DFT results

r²SCAN+rVV10 gives the ligand transfer F* + TaCl5 → Cl* + TaFCl4, which hands Cl to a top Zn atom (originally bonded to 4 F and 1 O) on fluorinated w-ZnO(10-10) (11.9 F/nm²) (1.34 nm² supercell) (remark: the surface is metastable, as it has a lower form) a Bader charge on the reacting F atom in the transition state of -0.70 e, a Bader charge on the reacting Ta atom in the transition state of 2.70 e and a Bader charge on the reacting Cl atom in the transition state of -0.60 e.
r²SCAN+rVV10 gives the etch step (*C)3CF + HF(g) → (*C)2CF2 + *CH (HF breaking the C-C back bond) on fully F-terminated diamond(111) (1 ML, one F per top-layer C) (cell area 0.88 nm²) (remark: charges from the smooth valence density) a Bader charge on the reacting F in the TS of -0.52 e and a Bader charge on the reacting H in the TS of 0.21 e.
r²SCAN+rVV10 predicts that the etch step *TaOF + *F → TaOF2(g) (the Ta is an adatom, and takes F from the terrace) on Ta(110) with 3.3 F per nm² on its terrace (1.23 nm² cell) has a Bader charge on the reacting F atom in the transition state of -0.80 e.